Computed values

r²SCAN run on monoclinic silver lead aluminum telluride AgPbAlTe3 [Cm, monoclinic] finished: directional harmonic mean hole mass ⟨1/mh*⟩⁻¹ = 0.546 m0